DFT results

| crystal | space group | case | theory | remark | result |
|---|---|---|---|---|---|
| a-InGaZnO$_4$ model prepared by cooling at 270 K/ps | - | Ga atom (bonded to 5 O at 1.90 to 2.10 Å), quenched structure 6, no defects | HSE06 on r2SCAN geometries | such values missed their lab check; a learned potential made the glass | C_Q(⁷¹Ga) -16.0 MHz |
| pristine Ru(0001) | - | reaction Ru(cymene)(chd) → C16H21Ru* + H* (by C-H scission; Ru(cymene)(chd) = (1,3-cyclohexadiene)(p-cymene)ruthenium) at a full inhibitor layer of aniline (bound by aniline → C6H6N* + ½ H2; 1.9 per nm²), less one molecule per cell,, 1.57 nm² supercell | rev-vdW-DF2//r2SCAN+rVV10 | not checked against measurements; a higher saddle may lie on the way; crowded by its periodic images | energy barrier with respect to the adsorbed state 0.36 eV |
| a-Al$_2$O$_3$ slab with 7.2 surface OH per nm² | - | reaction O-H* + MoCp2H2 → O-MoH2(C5H5)* + CpH (MoCp2H2 = bis(cyclopentadienyl)dihydridomolybdenum) at a full inhibitor layer of (dimethylamino)trimethylsilane (bound by SiMe3(NMe2) + H* → SiC3H9* + C2H7N; 2.7 per nm²), less one molecule per cell,, 1.11 nm² supercell | HSE06-D3(BJ)//r2SCAN+rVV10 | not checked against measurements; one patch of a glass that a learned potential made; the slab has a lower form | apparent activation energy relative to the separated reactants 1.44 eV; energy barrier with respect to the adsorbed state 2.46 eV; change in transition-state energy due to the inhibitor (inhibited − uninhibited, most favorable site on each) 0.79 eV; ΔE$_r$ for forming the adsorbed products from the non-interacting reactants 0.65 eV; E(separated products) − E(separated reactants) 0.70 eV |
| reaction Al(acac)I2* → AlI2* + acac* on Al-terminated θ-CuAl2(001) | - | acac: acetylacetonate | optB88-vdW//rev-vdW-DF2 | this method puts whole depositions too far uphill; an adsorbate has partly split; the surface itself rearranges | reaction energy with each species adsorbed separately 0.06 eV |
| the reaction SiHN(C(CH3)(NCH(CH3)2))(CH(CH3)2)* → iPr-amd* + SiH* on Co/Si-terminated CoSi(100) | - | iPr-amd: N,N'-diisopropylacetamidinate | harmonic transition-state theory on RPBE//rev-vdW-DF2 | - | log10 k$_f$(200 °C) in s⁻¹ 11.9; log10 k$_f$(300 °C) in s⁻¹ 12.0; log10 k$_f$(400 °C) in s⁻¹ 12.2; base-10 logarithm of the per-site reverse rate constant in s⁻¹ at 300 °C and unit coverages 7.2 |
| amorphous multicomponent oxide with In, Ga and Zn cations in a mole ratio of 2:2:1 | - | O atom (of a hydroxyl; neighbours Ga at 1.89 Å (which has 4 O), Zn at 2.15 Å (5 O); H at 0.967 Å; 0.97 Å from the defect) at interstitial H (charge +1; as a hydroxyl; nearest metals Ga at 2.3 Å, Zn at 2.6 Å, Ga at 2.9 Å, In at 3.1 Å and Ga at 3.2 Å), broadening width 1 eV, energies corrected to reproduce the experimental peak in ZnO | r2SCAN with half a core hole | such values missed their lab check; a learned potential made the glass; includes a lasting rearrangement of the glass | O K-edge absorption threshold (taken at a cross-section of 0.25 Mb) 533.80 eV; O K-edge XAS centroid (528–548 eV) 540.02 eV; position of the 1st of 2 absorption peaks at the O K edge 536.6 eV; O K-edge XAS peak position (peak 2 of 2) 540.7 eV |
| gaseous HfF3(NH2) | - | name: amidotrifluorohafnium | binary-encounter-Bethe (BEB) theory on Hartree-Fock orbitals with an ωB97M-V threshold | not checked against measurements; Hartree-Fock's electronic state may differ from DFT's | peak electron-impact total ionization cross section (TICS) 8.40 Å²; electron energy at the peak of the ionisation cross section 106 eV |
| rock-salt MgO with 4 Be for Mg in 16 formula units | - | one quasi-random cell, (111) film at 0% biaxial strain, space group P1 | LDA | not checked against measurements; for one orientation of the dopants | strain energy relative to the unstrained cell 0.0 meV per formula unit; mean of the two in-plane principal stresses (tension taken as positive) 0.0 GPa |
| S substituting for Cu at the metastable form of the coincidence interface of Al-terminated θ-CuAl2(001) with Ta-terminated WC-type TaN(0001) | - | A = 1.08 nm² per solute, coincidence lattice of 3:15 surface meshes, azimuthal rotation 15°, TaN strained by 0.1% and -3.7% | r²SCAN | this method missed its lab check; an idealized interface, with no sites tried inside the TaN; the clean interface may be only metastable; a lower, rearranged form isn't counted; the host has moments that may be an artifact; the conductor would break within itself first; the fracture surfaces are metastable | Δ(2γ_int) per solute atom in the Rice-Wang model, solute on the CuAl$_2$ fracture surface (negative = embrittling) -0.87 eV; solute-induced change in the work of separation per unit area, with the solute left on the CuAl$_2$ fracture surface -0.13 J m-2 |
| clean Si(001)-(2×1) under +1.5% biaxial strain | - | reaction SiH2Cl2(g) → SiH2Cl* + Cl* (dissociative adsorption; the two halves go to the two atoms of one dimer) at whichever two nearby dimer atoms give the lowest path (bare Si and bare Si), 2.44 nm² surface cell | HSE06-D3(BJ)//r2SCAN+rVV10 | not checked against measurements | ΔE$_{ads}$ before reaction (negative if bound) -0.54 eV; energy of reaction, from isolated reactants to product -2.55 eV |
| alpha-quartz SiO2 | P3221 | C on O's site, in its lowest form at each charge | DD-r2SCAN | the supercell may bias an open shell's anisotropy; not checked against measurements | sensitivity of the defect formation energy to biaxial tensile strain in the (001) plane, charge state -1, electron chemical potential at the VBM -53 meV/%; rate of change of the formation energy with uniaxial-stress tensile strain along [100], q = -1, Fermi energy at the valence band edge, lowest value over orientations -43 meV/%; max ∂E$_{form}$/∂ε for [100] uniaxial stress, tension positive, maximum taken over orientations, charge state q = -1, ε$_F$ = VBM -7 meV/% |
| SiO$_2$/Si(001) (model 3) | - | Si atom (bonded to 3 Si at 2.34 to 2.35 Å; 0.0 Å from the defect's centre; 0.7 Å into the Si from the interface) at a Si dangling bond (backed by three Si, a model of the Pb1 centre) (charge -1; 0.7 Å into the Si from the interface) in a stack | PBEsol ΔSCF on HSE06 geometries | atoms' shifts narrowly missed their lab check; one small model of the interface; the frozen core made Si's shifts 12% too large in test molecules | Si 2p core-level shift relative to the same atom in the defect-free structure -1.39 eV; Si 2p core-level shift in the initial-state approximation, with respect to the same atom in the absence of the defect -1.09 eV; final-state component of the Si 2p CLS vs. the same atom in the defect-free cell -0.30 eV |